Relaxed structures from a DFT study of Ga on Al's site near the interface of Al2O3 on Al0.25Ga0.75N(0001)

They can include metastable forms and reference structures, such as a clean host or a free molecule. Learned potentials proposed many of the starting structures, and made any amorphous part.

A periodic cell (Al70Ga57H4N75O79), relaxed in r2SCAN:
285
Lattice="11.4785 0 0 -0.4415 11.47 0 -0.3357 -0.4538 23.5157" pbc="T T T"
N 3.496 0.879 0.023
N 5.582 3.169 0.042
N 8.728 2.388 0.149
N 2.532 3.992 0.127
N 10.953 4.789 0.115
N 7.846 5.483 0.069
N 0.805 10.084 0.065
N 0.36 1.675 0.198
N 4.714 6.28 0.208
N 6.923 8.579 0.192
N 6.54 0.154 0.317
N 1.739 7.074 0.28
N 10.046 7.837 0.327
N 3.952 9.322 0.26
N 9.117 10.913 0.327
Al 5.18 1.45 0.73
Ga 2.184 2.171 0.727
Ga 10.478 2.999 0.748
Ga 7.353 3.709 0.687
Ga 4.326 4.454 0.77
Ga 1.223 5.248 0.807
Ga 9.573 5.993 0.81
Ga 6.543 6.75 0.785
Al 3.49 7.566 0.848
Ga 2.569 10.616 0.764
Ga 10.958 11.332 0.805
Al 8.287 0.71 0.879
Ga 0.358 8.345 0.853
Ga 8.67 9.083 0.9
Al 5.67 9.827 0.863
N 5.174 1.385 2.675
N 2.155 2.161 2.702
N 10.518 2.963 2.704
N 7.4 3.718 2.688
N 4.317 4.482 2.73
N 6.525 6.789 2.74
N 3.399 7.552 2.735
N 5.663 9.885 2.749
N 2.554 10.662 2.725
N 10.95 11.365 2.749
N 8.242 0.675 2.759
N 1.241 5.297 2.76
N 9.614 6.006 2.764
N 0.396 8.3 2.795
N 8.727 9.083 2.817
Al 6.505 0.176 3.341
Al 3.446 0.925 3.337
Ga 5.641 3.186 3.321
Ga 2.549 3.969 3.344
Ga 3.872 9.357 3.349
Ga 0.367 1.691 3.353
Ga 8.738 2.467 3.353
Ga 10.952 4.739 3.38
Ga 7.835 5.493 3.359
Ga 4.754 6.276 3.354
Al 1.685 7.038 3.376
Ga 10.071 7.799 3.382
Ga 6.954 8.571 3.406
Ga 0.81 10.109 3.397
Ga 9.166 10.884 3.392
N 6.526 0.172 5.242
N 3.41 0.89 5.255
N 0.317 1.716 5.313
N 8.789 2.469 5.313
N 5.65 3.208 5.28
N 2.548 3.97 5.298
N 10.932 4.699 5.341
N 7.816 5.537 5.313
N 4.799 6.308 5.312
N 1.669 7.029 5.275
N 10.039 7.832 5.334
N 3.844 9.381 5.301
N 0.83 10.12 5.344
N 9.177 10.832 5.345
N 6.994 8.555 5.357
Ga 8.29 0.674 5.925
Ga 5.181 1.423 5.902
Ga 2.103 2.185 5.944
Al 10.509 2.951 5.947
Ga 7.421 3.726 5.917
Ga 4.324 4.5 5.889
Ga 1.227 5.249 5.95
Ga 9.611 6.019 5.92
Al 6.535 6.799 5.909
Ga 3.434 7.575 5.916
Ga 0.352 8.321 5.937
Al 8.74 9.079 5.93
Ga 5.638 9.861 5.914
Al 2.556 10.626 5.925
Ga -0.085 -0.088 5.96
N 4.278 4.491 7.831
N 6.542 6.802 7.797
N 8.761 9.093 7.827
N 2.575 10.602 7.825
N -0.05 -0.055 7.919
N 8.293 0.701 7.884
N 5.168 1.441 7.853
N 2.065 2.223 7.923
N 10.506 2.899 7.859
N 7.448 3.694 7.871
N 1.259 5.221 7.927
N 9.626 6.008 7.863
N 3.44 7.619 7.869
N 0.355 8.311 7.887
N 5.593 9.87 7.863
Ga 5.636 3.232 8.437
Ga 4.767 6.295 8.413
Ga 6.971 8.613 8.44
Ga 6.51 0.188 8.5
Ga 3.403 0.918 8.509
Al 0.338 1.684 8.541
Al 8.757 2.443 8.463
Al 2.581 3.965 8.478
Ga 10.915 4.715 8.505
Ga 7.848 5.519 8.467
Ga 1.687 7.049 8.506
Ga 10.065 7.788 8.507
Al 3.864 9.374 8.471
Ga 0.815 10.091 8.536
Ga 9.202 10.879 8.5
N 8.787 2.462 10.348
N 4.777 6.277 10.332
N 5.613 3.268 10.375
N 2.663 3.978 10.389
N 7.822 5.533 10.417
N 6.948 8.693 10.375
N 3.864 9.412 10.368
N 9.223 10.88 10.447
N 6.469 0.202 10.463
N 3.376 0.888 10.481
N 0.312 1.679 10.492
N 10.885 4.693 10.478
N 1.702 7.027 10.482
N 10.07 7.756 10.455
N 0.859 10.043 10.502
Ga 7.415 3.711 10.914
Ga 1.244 5.198 10.889
Ga 5.133 1.512 11.027
Al 10.467 2.927 11.045
Al 4.393 4.561 10.983
Ga 6.513 6.861 10.96
Ga 3.504 7.595 10.973
Ga 8.756 9.104 11.002
Al 5.606 9.904 10.986
Ga 8.288 0.68 11.066
Ga 2.093 2.227 11.063
Ga 0.348 8.255 11.145
Al 2.562 10.597 11.112
Ga -0.052 -0.186 11.184
Ga 9.549 6.006 11.175
H 8.317 0.683 12.6
O 7.35 3.366 12.748
O 4.755 4.766 12.742
O 1.173 4.992 12.719
O 6.614 7.336 12.728
O 5.355 9.898 12.727
O 4.744 2.028 12.847
O 3.886 7.474 12.777
O 9.079 8.961 12.825
O 10.417 2.975 12.871
O 2.605 10.785 12.908
O 1.879 2.426 12.985
O 9.018 6.106 13.009
O 0.244 7.878 13.05
O -0.234 10.728 12.99
Al 5.703 3.393 13.62
Al 8.172 7.644 13.56
Al 8.772 2.851 13.747
Al 0.524 3.564 13.668
Al 5.336 8.283 13.694
Al 3.998 6.027 13.802
Al 0.846 6.374 13.782
Al 4.185 10.726 13.823
Al 10.586 9.195 13.948
Al 3.328 2.176 13.982
Al 1.153 11.165 14.186
O 8.697 1.281 14.623
O -0.352 5.352 14.598
O 2.415 6.171 14.652
O 5.552 0.397 14.81
O 4.152 3.553 14.835
Al 9.346 5.702 14.799
O 6.977 8.559 14.76
O 5.113 6.768 14.919
O 4.256 9.299 14.859
O 3.099 0.706 14.995
O 9.609 7.6 14.991
O 0.444 0.808 15.054
O 6.694 2.916 15.079
O 9.038 3.95 15.054
O 0.769 9.659 15.122
O 9.485 10.193 15.123
Al 10.175 0.447 15.26
Al 7.049 1.089 15.43
O 0.873 3.356 15.401
O 7.535 5.85 15.527
Al 8.01 9.55 15.851
Al 6.519 7.232 16.011
Al 7.507 4.137 16.18
Al 4.51 0.759 16.346
Al -0.104 4.741 16.332
Al 2.363 6.351 16.421
O 7.27 11.018 16.418
Al 4.04 9.033 16.549
Al 0.565 1.928 16.551
Al 4.358 3.87 16.58
O 2.53 8.1 16.732
O 10.32 1.276 16.786
O 9.757 5.691 16.817
Al 1.016 9.121 16.771
O 0.749 6.142 16.883
Al 9.66 7.474 16.912
O 6.149 1.356 17.024
O 7.997 8.177 16.992
O 3.82 2.276 17.123
O 5.938 4.423 17.228
O 5.32 7.951 17.222
O 3.274 5.115 17.287
O 10.835 8.772 17.292
O 3.936 10.664 17.283
O -0.199 3.409 17.549
O 8.496 3.702 17.662
Al 7.158 0.321 17.934
O 1.526 1.323 17.984
Al 9.618 2.386 17.951
O 1.584 9.805 18.371
Al 9.083 5.245 18.557
O 8.489 1.118 18.659
Al 3.272 2.234 18.802
O 9.734 7.117 18.862
Al 5.05 7.555 18.932
Al 10.327 9.216 18.962
Al 1.544 -0.077 19.104
Al 5.894 4.534 19.053
O 8.748 10.05 19.148
O 5.862 10.747 19.065
O 2.108 3.587 19.206
Al 2.922 5.212 19.245
Al 4.066 10.567 19.209
O -0.602 10.933 19.188
Al 0.282 3.363 19.335
O 4.64 5.898 19.302
O 3.749 8.722 19.263
O 1.691 6.556 19.361
O 3.396 0.529 19.469
O 10.566 2.061 19.481
O 4.793 3.176 19.527
O 10.647 4.84 19.495
Al 1.953 8.358 19.533
Al 9.861 0.392 19.557
O 7.534 5.106 19.576
Ga 7.126 9.548 19.628
Al -0.177 6.569 19.693
O 6.493 7.898 19.808
O 0.133 8.423 19.954
O 1.591 -0.348 21.03
O 6.714 1.986 21.22
O 0.549 3.52 21.219
O 3.039 5.029 21.178
O 3.978 10.524 21.191
O 9.292 0.51 21.283
O 3.405 2.197 21.435
Al 5.225 2.841 21.417
O 5.79 4.669 21.421
O 2.052 8.579 21.352
O 8.937 3.753 21.472
Al 7.591 5.03 21.513
O 10.824 6.281 21.459
O 7.236 9.639 21.505
Al 3.185 0.371 21.562
O 8.027 6.822 21.613
O 4.817 7.548 21.606
O 10.024 9.189 21.615
Al 0.478 9.514 21.633
Al 10.593 4.457 21.714
Al 8.334 2.023 21.766
Al 2.238 3.546 21.761
Al 6.625 7.967 21.762
Al 4.464 5.801 21.856
Al 3.673 8.916 21.91
Al 9.632 7.451 22.015
Al 8.74 10.379 22.022
H 0.02 1.198 22.691
H 6.233 -0.319 22.806
H 1.368 6.642 22.774

A periodic cell (Al70Ga57H4N75O79), relaxed in r2SCAN:
285
Lattice="11.4785 0 0 -0.4415 11.47 0 -0.3357 -0.4538 23.5157" pbc="T T T"
N 5.586 3.198 0.043
N 3.504 0.91 0.052
N 2.529 4.018 0.125
N 7.848 5.509 0.067
N 0.837 10.127 0.149
N 0.365 1.701 0.218
N 8.73 2.413 0.162
N 10.954 4.809 0.15
N 4.712 6.316 0.189
N 6.917 8.588 0.182
N 6.546 0.173 0.314
N 1.733 7.099 0.292
N 10.051 7.859 0.349
N 3.948 9.338 0.253
N 9.138 10.939 0.335
Al 5.195 1.475 0.733
Ga 2.188 2.2 0.74
Ga 7.358 3.735 0.688
Ga 10.477 3.014 0.768
Ga 4.327 4.486 0.758
Ga 1.228 5.271 0.823
Ga 9.567 6.021 0.822
Ga 6.543 6.782 0.771
Al 5.678 9.839 0.846
Ga 2.598 10.646 0.804
Ga 10.953 11.362 0.836
Al 8.297 0.721 0.873
Al 3.489 7.588 0.85
Ga 0.36 8.373 0.881
Ga 8.656 9.117 0.883
N 5.179 1.405 2.679
N 2.157 2.18 2.716
N 10.517 2.979 2.72
N 7.402 3.736 2.692
N 4.317 4.502 2.724
N 6.523 6.804 2.738
N 3.399 7.569 2.74
N 5.663 9.9 2.744
N 8.243 0.691 2.761
N 1.242 5.315 2.773
N 9.611 6.024 2.776
N 0.397 8.317 2.817
N 8.725 9.101 2.814
N 2.567 10.68 2.755
N 10.953 11.385 2.778
Al 6.508 0.189 3.338
Al 3.453 0.946 3.348
Ga 5.642 3.205 3.318
Ga 2.553 3.987 3.348
Ga 0.369 1.71 3.368
Ga 8.734 2.481 3.355
Ga 10.949 4.757 3.385
Ga 7.83 5.511 3.36
Ga 4.755 6.292 3.353
Al 1.686 7.055 3.386
Ga 10.065 7.82 3.385
Ga 6.954 8.586 3.399
Ga 3.881 9.37 3.358
Ga 0.814 10.128 3.409
Ga 9.162 10.898 3.394
N 6.524 0.181 5.243
N 3.41 0.903 5.265
N 0.315 1.728 5.326
N 8.784 2.479 5.319
N 5.647 3.218 5.281
N 2.546 3.982 5.303
N 10.928 4.711 5.348
N 7.812 5.548 5.317
N 4.797 6.318 5.314
N 1.667 7.041 5.285
N 10.034 7.844 5.34
N 3.845 9.39 5.311
N 6.99 8.566 5.358
N 0.83 10.132 5.357
N 9.172 10.842 5.353
Ga 8.286 0.683 5.927
Ga 5.182 1.432 5.903
Ga 2.102 2.196 5.947
Al 10.504 2.963 5.949
Ga 7.417 3.737 5.915
Ga 4.323 4.51 5.89
Ga 9.605 6.031 5.921
Al 6.532 6.811 5.908
Ga 3.432 7.584 5.918
Ga 0.346 8.331 5.938
Al 8.734 9.09 5.932
Ga 5.639 9.871 5.918
Al 2.557 10.636 5.928
Ga 11.389 -0.078 5.962
Ga 1.223 5.258 5.95
N 4.273 4.494 7.834
N 6.536 6.808 7.799
N 8.752 9.098 7.832
N 2.572 10.606 7.831
N -0.058 -0.052 7.925
N 8.286 0.706 7.891
N 5.165 1.441 7.857
N 2.062 2.227 7.926
N 10.498 2.905 7.862
N 7.441 3.7 7.872
N 1.252 5.224 7.929
N 9.617 6.013 7.868
N 3.434 7.623 7.873
N 0.346 8.315 7.89
N 5.589 9.875 7.872
Ga 5.632 3.231 8.436
Ga 4.761 6.299 8.408
Ga 6.964 8.615 8.445
Ga 6.505 0.19 8.51
Ga 3.4 0.921 8.51
Al 0.333 1.69 8.535
Al 8.749 2.449 8.461
Al 2.574 3.968 8.473
Ga 10.906 4.719 8.502
Ga 7.839 5.521 8.468
Ga 1.678 7.052 8.501
Ga 10.056 7.793 8.507
Al 3.859 9.377 8.473
Ga 0.811 10.095 8.532
Ga 9.194 10.883 8.5
N 8.775 2.465 10.347
N 4.768 6.275 10.327
N 5.605 3.258 10.373
N 2.652 3.977 10.383
N 7.807 5.528 10.422
N 6.939 8.687 10.384
N 3.858 9.408 10.374
N 6.464 0.198 10.483
N 3.369 0.885 10.483
N 0.304 1.681 10.485
N 10.873 4.693 10.479
N 1.688 7.025 10.478
N 10.056 7.755 10.46
N 0.854 10.042 10.501
N 9.211 10.877 10.452
Ga 7.401 3.706 10.923
Ga 1.234 5.195 10.88
Ga 5.121 1.508 11.039
Al 10.457 2.925 11.038
Al 4.386 4.553 10.964
Ga 6.499 6.855 10.963
Ga 3.49 7.587 10.964
Ga 8.744 9.101 11.007
Al 5.598 9.896 10.996
Ga 8.284 0.686 11.065
Ga 2.085 2.226 11.056
Ga 0.338 8.253 11.132
Al 2.557 10.594 11.113
Ga -0.058 -0.179 11.164
Ga 9.535 6 11.169
H 8.351 0.73 12.601
O 4.746 4.742 12.716
O 1.165 4.987 12.712
O 6.587 7.323 12.74
O 5.344 9.864 12.74
O 7.326 3.335 12.759
O 3.845 7.431 12.771
O 9.052 8.949 12.841
O 4.725 2.012 12.863
O 10.403 2.951 12.865
O 2.609 10.774 12.911
O 1.864 2.419 12.974
O 8.986 6.087 13.007
O 0.207 7.871 13.048
O -0.239 10.739 12.97
Al 5.686 3.37 13.624
Al 8.152 7.618 13.567
Al 8.757 2.787 13.729
Al 0.508 3.554 13.655
Al 5.28 8.239 13.68
Al 3.925 5.955 13.776
Al 0.801 6.36 13.777
Al 4.183 10.704 13.842
Al 10.597 9.227 13.901
Al 3.305 2.188 13.99
Al 1.162 11.19 14.168
O -0.393 5.308 14.571
O 2.363 6.168 14.65
O 8.677 1.247 14.657
O 5.544 0.363 14.837
O 4.102 3.61 14.812
Al 9.303 5.642 14.784
O 6.964 8.462 14.823
O 5.036 6.695 14.894
O 4.254 9.259 14.868
O 3.082 0.72 14.993
O 0.433 0.809 15.032
O 8.971 3.907 15.027
O 9.55 7.549 15.008
O 6.616 2.869 15.117
O 0.778 9.666 15.077
O 9.5 10.161 15.116
Al 10.171 0.426 15.265
O 0.887 3.356 15.382
Al 7.042 1.027 15.502
O 7.501 5.814 15.562
Al 8.018 9.506 15.826
Al 6.378 7.111 15.969
Al 7.46 4.081 16.18
Al -0.104 4.72 16.316
Al 4.521 0.741 16.38
Al 2.334 6.355 16.417
O 7.279 10.94 16.416
Al 0.576 1.933 16.539
Al 4.339 3.895 16.563
Al 4.049 9.043 16.575
O 2.536 8.097 16.737
Al 1.052 9.107 16.7
O 10.349 1.245 16.787
O 9.747 5.619 16.795
O 0.691 6.187 16.821
Al 9.743 7.397 16.849
O 6.174 1.242 17.091
O 3.867 2.293 17.109
O 8.067 8.19 17.079
O 5.909 4.456 17.229
O 5.318 7.918 17.227
O 10.872 8.714 17.225
O 3.229 5.113 17.279
O 3.824 10.654 17.271
O -0.19 3.393 17.527
O 8.462 3.626 17.638
O 1.589 1.368 17.944
Al 9.579 2.312 17.939
Al 7.142 0.117 18.02
O 1.402 9.811 18.365
Al 9.048 5.14 18.528
O 8.506 0.996 18.629
Al 3.287 2.265 18.782
O 9.498 7.014 18.84
Al 10.689 9.505 18.811
Al 5.032 7.636 18.986
Ga 8.043 8.368 18.977
Al 1.637 0.014 19.108
Al 5.857 4.573 19.065
O 5.84 10.562 19.058
O -0.094 -0.292 19.201
O 2.095 3.594 19.221
O 8.985 9.876 19.167
Al 0.253 3.387 19.327
Al 2.906 5.225 19.257
O 4.607 5.945 19.291
O 3.665 8.744 19.259
Al 4.146 10.58 19.275
O 10.643 4.871 19.42
O 1.651 6.54 19.351
O 3.411 0.548 19.464
O 10.482 2.134 19.493
O 4.766 3.216 19.532
Al 1.896 8.338 19.546
Al 9.839 0.421 19.622
O 7.522 5.069 19.559
Al -0.238 6.565 19.693
O 6.561 7.814 19.763
O 0.059 8.361 19.856
O 1.608 -0.316 21.063
O 6.729 2.054 21.22
O 0.532 3.557 21.216
O 3.036 5.061 21.182
O 3.946 10.549 21.225
O 9.328 0.543 21.327
Al 5.227 2.878 21.425
O 5.788 4.713 21.406
O 1.991 8.599 21.358
O 3.407 2.221 21.451
O 8.949 3.785 21.485
Al 7.597 5.059 21.513
O 10.8 6.281 21.451
O 4.822 7.605 21.528
O 7.331 9.618 21.51
Al 3.193 0.403 21.607
O 8.064 6.847 21.585
Al 6.663 8.065 21.685
O 10.142 9.226 21.703
Al 8.344 2.046 21.779
Al 2.231 3.573 21.754
Al 10.59 4.471 21.774
Al 4.469 5.853 21.833
Al 0.496 9.598 21.759
Al 3.647 8.936 21.903
Al 9.655 7.497 22.042
Al 8.749 10.37 22.002
H 0.012 1.217 22.712
H 6.263 -0.324 22.803
H 1.357 6.665 22.787

A periodic cell (Al70Ga57H4N75O79, charge +1, net moment 1 μB), relaxed in r2SCAN:
285
Lattice="11.4785 0 0 -0.4415 11.47 0 -0.3357 -0.4538 23.5157" pbc="T T T"
N 3.501 0.914 0.046
N 5.582 3.21 0.041
N 2.531 4.027 0.119
N 7.857 5.505 0.059
N 0.83 10.118 0.126
N 0.369 1.71 0.21
N 8.731 2.414 0.165
N 10.953 4.812 0.15
N 4.717 6.327 0.19
N 6.542 0.203 0.331
N 1.742 7.102 0.289
N 3.963 9.348 0.256
N 10.046 7.855 0.362
N 9.145 10.955 0.355
N 6.947 8.62 0.461
Al 5.184 1.495 0.741
Ga 2.189 2.209 0.739
Ga 7.357 3.728 0.694
Ga 10.48 3.017 0.773
Ga 4.32 4.489 0.764
Ga 1.23 5.275 0.823
Ga 9.574 6.015 0.839
Ga 6.542 6.728 0.777
Ga 2.585 10.652 0.795
Ga 10.968 11.375 0.832
Al 8.299 0.734 0.897
Al 3.493 7.6 0.859
Ga 0.368 8.37 0.882
Al 5.639 9.914 0.901
Ga 8.741 9.155 0.96
N 5.178 1.419 2.683
N 2.16 2.191 2.711
N 10.52 2.986 2.72
N 7.402 3.748 2.69
N 4.32 4.517 2.722
N 6.529 6.823 2.734
N 3.402 7.581 2.741
N 2.564 10.688 2.746
N 8.245 0.703 2.776
N 1.244 5.323 2.77
N 9.616 6.031 2.783
N 0.401 8.323 2.815
N 5.655 9.925 2.779
N 10.96 11.396 2.774
N 8.747 9.118 2.868
Ga 5.642 3.218 3.325
Al 6.509 0.216 3.363
Al 3.451 0.955 3.35
Ga 0.375 1.72 3.372
Ga 8.738 2.494 3.366
Ga 2.555 3.996 3.352
Ga 10.956 4.761 3.393
Ga 7.84 5.517 3.37
Ga 4.751 6.304 3.359
Al 1.688 7.061 3.39
Ga 10.081 7.82 3.411
Ga 6.96 8.609 3.416
Ga 3.869 9.382 3.375
Ga 0.815 10.136 3.413
Ga 9.176 10.927 3.423
N 6.526 0.195 5.258
N 3.411 0.91 5.263
N 0.318 1.736 5.326
N 8.787 2.49 5.322
N 5.648 3.227 5.281
N 2.549 3.99 5.301
N 10.931 4.717 5.349
N 7.813 5.558 5.317
N 4.801 6.328 5.311
N 1.67 7.047 5.284
N 3.844 9.399 5.318
N 10.041 7.848 5.354
N 6.992 8.576 5.364
N 0.831 10.139 5.356
N 9.177 10.857 5.369
Ga 8.288 0.696 5.941
Ga 5.179 1.443 5.911
Ga 2.104 2.204 5.95
Ga 7.417 3.745 5.92
Ga 4.325 4.517 5.892
Ga 9.61 6.035 5.93
Al 6.535 6.82 5.914
Ga 3.433 7.592 5.923
Ga 0.354 8.339 5.947
Al 8.739 9.1 5.939
Ga 5.638 9.883 5.927
Al 2.556 10.646 5.935
Ga -0.083 -0.068 5.973
Al 10.508 2.969 5.955
Ga 1.226 5.265 5.953
N 4.275 4.498 7.831
N 6.538 6.813 7.798
N 8.755 9.105 7.835
N 2.572 10.613 7.833
N -0.055 -0.046 7.93
N 8.288 0.713 7.898
N 5.165 1.448 7.86
N 2.063 2.231 7.925
N 10.501 2.909 7.863
N 7.441 3.704 7.87
N 1.253 5.228 7.926
N 9.619 6.016 7.871
N 3.435 7.628 7.872
N 0.349 8.322 7.893
N 5.59 9.882 7.875
Ga 5.633 3.236 8.437
Ga 4.762 6.302 8.404
Ga 6.966 8.621 8.442
Ga 6.506 0.198 8.513
Ga 3.4 0.927 8.513
Al 0.335 1.694 8.54
Al 8.751 2.457 8.465
Al 2.575 3.972 8.472
Ga 10.91 4.722 8.503
Ga 7.84 5.524 8.466
Ga 1.679 7.055 8.499
Ga 10.058 7.799 8.505
Al 3.859 9.383 8.473
Ga 0.813 10.101 8.537
Ga 9.196 10.89 8.505
N 8.777 2.472 10.348
N 4.766 6.275 10.32
N 5.607 3.259 10.373
N 2.652 3.977 10.379
N 7.807 5.529 10.415
N 6.941 8.688 10.378
N 3.857 9.41 10.37
N 6.467 0.202 10.484
N 3.37 0.888 10.483
N 0.306 1.683 10.487
N 10.877 4.694 10.478
N 1.686 7.025 10.471
N 10.057 7.759 10.456
N 0.854 10.045 10.502
N 9.212 10.884 10.457
Ga 7.401 3.71 10.924
Ga 1.237 5.196 10.877
Ga 6.497 6.855 10.944
Ga 3.486 7.588 10.95
Ga 5.122 1.51 11.038
Al 10.46 2.926 11.038
Al 4.384 4.553 10.956
Ga 8.744 9.105 10.999
Al 5.6 9.898 10.984
Ga 8.286 0.693 11.063
Ga 2.086 2.228 11.056
Ga 0.34 8.255 11.125
Al 2.557 10.598 11.111
Ga -0.056 -0.177 11.168
Ga 9.538 6 11.151
H 8.357 0.758 12.601
O 4.737 4.731 12.708
O 1.177 4.984 12.71
O 6.578 7.314 12.723
O 5.347 9.859 12.726
O 7.326 3.334 12.76
O 3.826 7.42 12.757
O 9.049 8.946 12.834
O 4.728 2.002 12.868
O 10.406 2.943 12.866
O 2.609 10.783 12.909
O 1.863 2.417 12.976
O 8.98 6.077 12.989
O 0.212 7.87 13.039
O -0.238 10.731 12.975
Al 8.147 7.608 13.535
Al 5.685 3.367 13.619
Al 5.261 8.227 13.645
Al 8.758 2.764 13.718
Al 0.509 3.553 13.655
Al 3.902 5.939 13.758
Al 0.793 6.356 13.768
Al 4.189 10.707 13.822
Al 10.596 9.21 13.89
Al 3.305 2.185 13.987
Al 1.166 11.183 14.168
O -0.396 5.284 14.555
O 2.35 6.17 14.65
O 8.677 1.232 14.667
Al 9.299 5.619 14.748
O 5.547 0.347 14.838
O 4.093 3.614 14.809
O 6.975 8.444 14.801
O 4.24 9.251 14.834
O 5.024 6.68 14.862
O 3.086 0.724 15.002
O 0.442 0.807 15.034
O 8.974 3.885 15.022
O 9.604 7.533 14.975
O 6.609 2.857 15.116
O 0.791 9.666 15.091
O 9.51 10.153 15.112
Al 10.183 0.418 15.26
O 0.888 3.354 15.39
Al 7.041 1.017 15.5
O 7.505 5.797 15.529
Al 8.022 9.501 15.792
Al 6.372 7.084 15.905
Al 7.464 4.067 16.166
Al -0.114 4.706 16.306
Al 4.518 0.74 16.371
Al 2.308 6.362 16.41
O 7.268 10.909 16.421
Al 0.58 1.926 16.538
Al 4.044 9.05 16.531
Al 4.324 3.899 16.555
O 2.54 8.098 16.749
Al 1.063 9.123 16.716
O 10.357 1.234 16.788
O 9.735 5.6 16.791
O 0.65 6.214 16.792
Al 9.83 7.373 16.787
O 8.137 8.167 17.017
O 6.173 1.231 17.091
O 3.865 2.295 17.111
O 5.901 4.464 17.215
O 5.327 7.922 17.158
O 3.207 5.122 17.28
O -0.592 8.719 17.261
O 3.836 10.645 17.271
O -0.197 3.388 17.534
O 8.453 3.609 17.641
Al 9.577 2.296 17.935
Al 7.136 0.104 18.017
O 1.583 1.367 17.962
O 1.418 9.804 18.391
Al 9.058 5.12 18.517
O 8.511 0.969 18.619
Al 3.277 2.26 18.78
O 9.529 6.998 18.848
Al 10.678 9.493 18.849
Al 5.01 7.617 18.875
Ga 8.109 8.316 18.855
Al 5.859 4.561 19.044
Al 1.628 0.007 19.121
O 5.849 10.571 19.094
O -0.112 -0.301 19.199
O 2.09 3.595 19.228
Al 2.898 5.226 19.248
Al 0.248 3.378 19.33
O 4.612 5.95 19.279
O 1.635 6.547 19.342
O 3.689 8.727 19.265
O 8.966 9.827 19.262
Al 4.148 10.58 19.267
O 10.644 4.864 19.431
O 3.408 0.544 19.469
O 10.468 2.127 19.509
O 4.762 3.219 19.53
Al 9.83 0.421 19.637
O 7.52 5.075 19.555
O 6.569 7.84 19.61
Al 1.913 8.339 19.555
Al -0.244 6.565 19.714
O 0.068 8.383 19.926
O 1.603 -0.342 21.056
O 6.719 2.056 21.219
O 0.528 3.553 21.22
O 3.033 5.073 21.176
O 3.952 10.549 21.223
O 9.257 0.493 21.325
O 3.4 2.221 21.447
Al 5.213 2.873 21.419
O 5.783 4.71 21.408
Al 6.641 7.997 21.377
O 2.027 8.578 21.366
O 8.942 3.769 21.485
Al 7.587 5.023 21.512
O 10.759 6.277 21.46
Al 3.187 0.397 21.599
O 8.005 6.848 21.582
O 4.887 7.6 21.559
Al 2.228 3.577 21.748
O 10.082 9.205 21.721
Al 0.483 9.554 21.729
Al 8.327 2.033 21.787
Al 10.583 4.46 21.775
Al 4.469 5.841 21.841
O 7.209 9.528 21.78
Al 3.673 8.945 21.909
Al 8.701 10.336 22.032
Al 9.618 7.486 22.062
H 0.021 1.227 22.705
H 6.248 -0.306 22.821
H 1.374 6.67 22.783
